DFT results

Formula	System	Method	Remark	Result
decomposition of adsorbed SiH$_2$N(C(CH$_3$)(NCH$_3$))(CH$_3$) to adsorbed N,N'-dimethylacetamidinate and adsorbed SiH$_2$ over Ru(10-11)	Me-amd: N,N'-dimethylacetamidinate	rev-vdW-DF2	-	N-Si distance in the transition state (breaking bond) 2.62 Å; magnitude of the transition state's imaginary frequency (rigid slab) 173 cm-1; net Bader charge on the adsorbate in the transition state -0.28 e; zero-point correction to the forward barrier -0.04 eV
reaction SiN(C(CH3)(NCH3))(CH3)* → Me-amd* + Si* on Ni/Si-terminated NiSi(111)	Me-amd: N,N'-dimethylacetamidinate	rev-vdW-DF2	the surface itself rearranges	N-Si distance in the transition state (breaking bond) 2.10 Å; magnitude of the transition state's imaginary frequency (rigid slab) 47 cm-1; net Bader charge on the adsorbate in the transition state -0.46 e; zero-point correction to the forward barrier -0.04 eV
fragmentation of adsorbed SiHN(CH$_3$)$_2$ into N(CH$_3$)$_2$ and SiH adspecies on Si-terminated TiSi$_2$(111), Strukturbericht C54	-	rev-vdW-DF2	-	N-Si distance in the transition state (breaking bond) 2.37 Å; magnitude of the transition state's imaginary frequency (rigid slab) 126 cm-1; net Bader charge on the adsorbate in the transition state -0.65 e; zero-point correction to the forward barrier -0.05 eV
*SiClN(CH$_3$)$_2$ → *N(CH$_3$)$_2$ + *SiCl on the Si-terminated (111) facet of NiSi$_2$	-	rev-vdW-DF2	-	N-Si distance in the transition state (breaking bond) 2.74 Å; magnitude of the transition state's imaginary frequency (rigid slab) 90 cm-1; net Bader charge on the adsorbate in the transition state -0.65 e; zero-point correction to the forward barrier -0.06 eV
reaction SiN(CH3)2* → N(CH3)2* + Si* on Si-terminated MnP-type RhSi(011) (axes b < a < c)	-	rev-vdW-DF2	-	N-Si distance in the transition state (breaking bond) 2.41 Å; magnitude of the transition state's imaginary frequency (rigid slab) 72 cm-1; net Bader charge on the adsorbate in the transition state -0.09 e; zero-point correction to the forward barrier -0.02 eV
SiBrN(CH$_3$)$_2$* → N(CH$_3$)$_2$* + SiBr* on the Si-terminated (10-11) surface of hexagonal MoSi$_2$	-	rev-vdW-DF2	the saddle has no imaginary mode on a rigid slab; the surface itself rearranges	N-Si distance in the transition state (breaking bond) 2.76 Å; net Bader charge on the adsorbate in the transition state -0.73 e; zero-point correction to the forward barrier -0.03 eV
*SiBr$_3$N(CH$_3$)$_2$ → *N(CH$_3$)$_2$ + *SiBr$_3$ on the Si-terminated (10-12) facet of NbSi$_2$	-	rev-vdW-DF2	-	N-Si distance in the transition state (breaking bond) 2.06 Å; magnitude of the transition state's imaginary frequency (rigid slab) 89 cm-1; net Bader charge on the adsorbate in the transition state -0.84 e; zero-point correction to the forward barrier -0.06 eV